Simulation summary

We ran harmonic transition-state theory on rev-vdW-DF2 on the surface step Co(CO)₃(NO)(ads) → Co(CO)₂(NO)(ads) + CO(ads) on Al/Co-terminated CoAl(110) with a preadsorbed CH₃CH(CH₂)CH₃ coverage of 2.2 nm⁻² (periodic surface cell of 0.91 square nanometres) (remark: this method missed its lab check on clean surfaces' barriers; an adsorbed state may be short-lived; it may split as it lands; the saddle is mainly another motion than the bond's breaking; may be too fast, as any rise to the separated fragments isn't counted) and found that its log10 k_fwd (s⁻¹) at 200 °C is 12.6, its log10 k_fwd (s⁻¹) at 300 °C is 12.6 and its log10 k_fwd (s⁻¹) at 400 °C is 12.7.
We ran harmonic transition-state theory on optB88-vdW//rev-vdW-DF2 on the reaction Ir(C2H4)2(acac)* + O* → Ir(C2H4)2* + CH3C(O)2CHC(CH3)O* on Ir(100) (acac: acetylacetonate) (remark: the same calculation in rev-vdW-DF2 missed its lab check on barriers; the path may rise further; only an estimate, as no saddle converged) and found that its log10 of the site-normalized forward rate constant in s⁻¹ at unit coverages, 200 °C is 3.4, its log10 of the site-normalized forward rate constant in s⁻¹ at unit coverages, 300 °C is 5.2 and its log10 of the site-normalized forward rate constant in s⁻¹ at unit coverages, 400 °C is 6.4.
We ran harmonic transition-state theory on optB88-vdW//rev-vdW-DF2 on Zr(CH₃C(CH₂)CH₃)I3* → ZrI₃* + CH₃C(CH₂)CH₃* on the Al-terminated D0_23-ZrAl₃(110) surface (remark: the same calculation in rev-vdW-DF2 missed its lab check on barriers; only an estimate, as no saddle converged) and found that its log10 k_fwd (s⁻¹) at 200 °C is 4.4, its log10 k_fwd (s⁻¹) at 300 °C is 6.2, its log10 k_fwd (s⁻¹) at 400 °C is 7.5 and its log10 of the reverse rate constant in s⁻¹ at 300 °C, per site at unit coverages is 7.4.
When CH₂CHCH* → C₂H₂* + CH₂* on Co/Si-terminated CoSi₂(110) is calculated with harmonic transition-state theory on r2SCAN+rVV10//rev-vdW-DF2 (remark: the same calculation in rev-vdW-DF2 missed its lab check on barriers), the log10 k_fwd (s⁻¹) at 200 °C is 1.1, the log10 k_fwd (s⁻¹) at 300 °C is 3.2, the log10 k_fwd (s⁻¹) at 400 °C is 4.7 and the log10 of the reverse rate constant in s⁻¹ at 300 °C, per site at unit coverages is 1.5.
We ran harmonic transition-state theory on RPBE//rev-vdW-DF2 on the step in which adsorbed Al(C₂H₅)₃F and adsorbed RuF₄ react to give adsorbed Al(C₂H₅)₂F and adsorbed Ru(C₂H₅)F₄ on Al/Ru-terminated RuAl(110) (remark: a bond is so stretched that an adsorbate may be little more than its pieces; the barrier may be far too high, as the path may not begin at the reactant's lowest pose; the path's real top is probably higher; only an estimate, as no saddle converged; further bonds break past the saddle) and found that its log10 of the site-normalized forward rate constant in s⁻¹ at unit coverages, 200 °C is -7.5, its log10 of the site-normalized forward rate constant in s⁻¹ at unit coverages, 300 °C is -3.7 and its log10 of the site-normalized forward rate constant in s⁻¹ at unit coverages, 400 °C is -1.1.
When the reaction TiCpCl3* + SiH3* → TiCpCl2* + SiH3Cl* on Si/Ti-terminated C54-TiSi2(131) (axes a < b < c) is calculated with harmonic transition-state theory on RPBE//rev-vdW-DF2 (remark: a much lower path may exist), the log10 of the site-normalized forward rate constant in s⁻¹ at unit coverages, 200 °C is -7.1, the log10 of the site-normalized forward rate constant in s⁻¹ at unit coverages, 300 °C is -3.7, the log10 of the site-normalized forward rate constant in s⁻¹ at unit coverages, 400 °C is -1.3 and the log10 of the reverse rate constant in s⁻¹ at 300 °C, per site at unit coverages is -8.7.
When CH₄* → CH₃* + H* on Rh(100) is calculated with harmonic transition-state theory on RPBE//rev-vdW-DF2 (remark: the reactant is unbound in this method, so this means little), the log10 k_fwd (s⁻¹) at 200 °C is 4.3, the log10 k_fwd (s⁻¹) at 300 °C is 5.4 and the log10 k_fwd (s⁻¹) at 400 °C is 6.3.
We ran harmonic transition-state theory on optB88-vdW//rev-vdW-DF2 on *SiH(CH₃)₃ → *Si(CH₃)₃ + *H on Mo(110) predosed with chlorine to 8.0 atoms nm⁻² (periodic surface cell of 1.12 square nanometres) (remark: the same calculation in rev-vdW-DF2 missed its lab check on clean surfaces' barriers; the layer rearranges into a higher form than its reference, and a lower one may exist; may be too fast, as any rise to the separated fragments isn't counted) and found that its log10 k_fwd (s⁻¹) at 200 °C is 3.5, its log10 k_fwd (s⁻¹) at 300 °C is 4.9, its log10 k_fwd (s⁻¹) at 400 °C is 5.9 and its log10 of the reactive uptake coefficient at 300 °C, excluding site blocking by the layer is -6.9.
We ran harmonic transition-state theory on RPBE//rev-vdW-DF2 on the reaction AlH(hfac)* → Al(hfac)* + H* on Al/Cu-terminated θ-CuAl2(101) (hfac: hexafluoroacetylacetonate) and found that its log10 k_fwd (s⁻¹) at 200 °C is 7.5, its log10 k_fwd (s⁻¹) at 300 °C is 8.5, its log10 k_fwd (s⁻¹) at 400 °C is 9.3 and its log10 of the reverse rate constant in s⁻¹ at 300 °C, per site at unit coverages is 7.9.
When MoCl₅* → MoCl₄* + Cl* over Si-terminated Mo₃Si(110) in the presence of 5.9 CH₃ per nm² (periodic surface cell of 1.35 square nanometres) is calculated with harmonic transition-state theory on rev-vdW-DF2 (remark: this method missed its lab check on clean surfaces' barriers; the layer rearranges into a higher form than its reference, and a lower one may exist; may be too fast, as any rise to the separated fragments isn't counted), the log10 k_fwd (s⁻¹) at 200 °C is 8.5, the log10 k_fwd (s⁻¹) at 300 °C is 9.3, the log10 k_fwd (s⁻¹) at 400 °C is 9.8 and the log10 of the reactive uptake coefficient at 300 °C, excluding site blocking by the layer is 0.0.
We ran harmonic transition-state theory on r2SCAN+rVV10//rev-vdW-DF2 on the reaction Ru(chd)(CO)3* + O* → Ru(cyclo[CH2CHCHCHCHCH])(CO)3* + OH* on Ru(10-15) (chd: 1,3-cyclohexadiene) (remark: the same calculation in rev-vdW-DF2 missed its lab check on barriers; the barrier may be far too high, as the path may not begin at the reactant's lowest pose) and found that its log10 of the site-normalized forward rate constant in s⁻¹ at unit coverages, 200 °C is -6.2, its log10 of the site-normalized forward rate constant in s⁻¹ at unit coverages, 300 °C is -3.0 and its log10 of the site-normalized forward rate constant in s⁻¹ at unit coverages, 400 °C is -0.7.
When SiH₃SiHSiH₃(a) → SiH₃SiH(a) + SiH₃(a) at the Si-terminated Mo₅Si₃(110) surface is calculated with harmonic transition-state theory on optB88-vdW//rev-vdW-DF2 (remark: the same calculation in rev-vdW-DF2 missed its lab check on barriers), the log10 k_fwd (s⁻¹) at 200 °C is 8.4, the log10 k_fwd (s⁻¹) at 300 °C is 9.1, the log10 k_fwd (s⁻¹) at 400 °C is 9.7 and the log10 of the reverse rate constant in s⁻¹ at 300 °C, per site at unit coverages is 1.9.
We ran harmonic transition-state theory on r2SCAN+rVV10//rev-vdW-DF2 on the step SiIN(CH₃)₂* → N(CH₃)₂* + SiI* on the tetragonal polymorph of MoSi₂, (110) facet, Mo/Si-terminated (remark: the same calculation in rev-vdW-DF2 missed its lab check on barriers; an adsorbate has partly split) and found that its log10 k_fwd (s⁻¹) at 200 °C is 2.2, its log10 k_fwd (s⁻¹) at 300 °C is 4.2 and its log10 k_fwd (s⁻¹) at 400 °C is 5.7.
When the elementary step CO₂* + * → CO* + O* on NiAl(100) with Al termination is calculated with harmonic transition-state theory on RPBE//rev-vdW-DF2, the log10 k_fwd (s⁻¹) at 200 °C is 6.5, the log10 k_fwd (s⁻¹) at 300 °C is 7.7, the log10 k_fwd (s⁻¹) at 400 °C is 8.5, the log10 of the reverse rate constant in s⁻¹ at 300 °C, per site at unit coverages is 2.4 and the log10 of the reactive sticking probability at 300 °C is 0.0.
When the formation of AlF* and N(CH₃)₂* from Al(N(CH₃)₂)F* on the Ni₂Al₃(101̄1) surface terminated by aluminum is calculated with harmonic transition-state theory on optB88-vdW//rev-vdW-DF2 (remark: the same calculation in rev-vdW-DF2 missed its lab check on barriers), the log10 k_fwd (s⁻¹) at 200 °C is 5.1, the log10 k_fwd (s⁻¹) at 300 °C is 6.5, the log10 k_fwd (s⁻¹) at 400 °C is 7.4 and the log10 of the reverse rate constant in s⁻¹ at 300 °C, per site at unit coverages is 4.6.
When the decomposition of chemisorbed or physisorbed SiH₄ to surface-bound SiH₃ and H on Si/Ti-terminated Ti₅Si₃(0001) is calculated with harmonic transition-state theory on optB88-vdW//rev-vdW-DF2 (remark: the same calculation in rev-vdW-DF2 missed its lab check on barriers; the program warned about an electronic state; it probably has a faster way to split), the log10 k_fwd (s⁻¹) at 200 °C is 8.9, the log10 k_fwd (s⁻¹) at 300 °C is 9.7, the log10 k_fwd (s⁻¹) at 400 °C is 10.2, the log10 of the reverse rate constant in s⁻¹ at 300 °C, per site at unit coverages is 0.5 and the log10 of the reactive sticking probability at 300 °C is 0.0.
When the reaction Al(N(CH₃)₂)3* + CuCl* → Al(N(CH₃)₂)3Cl* + Cu* on Al/Cu-terminated η2-CuAl(001) (axes b < c < a) is calculated with harmonic transition-state theory on r2SCAN+rVV10//rev-vdW-DF2 (remark: the same calculation in rev-vdW-DF2 missed its lab check on barriers), the log10 of the site-normalized forward rate constant in s⁻¹ at unit coverages, 200 °C is -1.3, the log10 of the site-normalized forward rate constant in s⁻¹ at unit coverages, 300 °C is 1.0, the log10 of the site-normalized forward rate constant in s⁻¹ at unit coverages, 400 °C is 2.6 and the log10 of the reverse rate constant in s⁻¹ at 300 °C, per site at unit coverages is 4.1.
When the cleavage of adsorbed SiH₃CH₃ to adsorbed SiH₂CH₃ plus adsorbed H on Ru/Si-terminated CsCl-type RuSi(110) precovered to 8.2 CH₃ per nm² (periodic surface cell of 0.97 square nanometres) is calculated with harmonic transition-state theory on r2SCAN+rVV10//rev-vdW-DF2 (remark: the same calculation in rev-vdW-DF2 missed its lab check on clean surfaces' barriers; the surface itself rearranges; the layer rearranges into a higher form than its reference, and a lower one may exist), the log10 k_fwd (s⁻¹) at 200 °C is 10.0, the log10 k_fwd (s⁻¹) at 300 °C is 10.6, the log10 k_fwd (s⁻¹) at 400 °C is 11.0, the log10 of the reverse rate constant in s⁻¹ at 300 °C, per site at unit coverages is 6.3 and the log10 of the reactive uptake coefficient at 300 °C, excluding site blocking by the layer is -4.6.
When the reaction COH* → CO* + H* on Si-terminated ZrSi2(021) (axes c < a < b) is calculated with harmonic transition-state theory on r2SCAN+rVV10//rev-vdW-DF2 (remark: the same calculation in rev-vdW-DF2 missed its lab check on barriers), the log10 k_fwd (s⁻¹) at 200 °C is 7.2, the log10 k_fwd (s⁻¹) at 300 °C is 8.1, the log10 k_fwd (s⁻¹) at 400 °C is 8.7 and the log10 of the reverse rate constant in s⁻¹ at 300 °C, per site at unit coverages is -0.2.
When the reaction AlH3(N(CH3)3)* → AlH2(N(CH3)3)* + H* on Al-terminated γ-TiAl(110) precovered with 8.8 Cl per nm² (1.37 nm² cell) is calculated with harmonic transition-state theory on rev-vdW-DF2 (remark: this method missed its lab check on clean surfaces' barriers; the surface itself rearranges; the layer rearranges into a lower form than its reference; an adsorbed state may be short-lived; it may split as it lands; the layer has a lower arrangement that the search missed; counts from the reactant's rearranged layer; the search may have missed a lower arrangement of the layer; may include a further rebuilding of the surface; the layer is metastable; no saddle, as the path falls straight to the products; may be too fast, as any rise to the separated fragments isn't counted), the log10 k_fwd (s⁻¹) at 200 °C is 9.5, the log10 k_fwd (s⁻¹) at 300 °C is 9.9 and the log10 k_fwd (s⁻¹) at 400 °C is 10.2.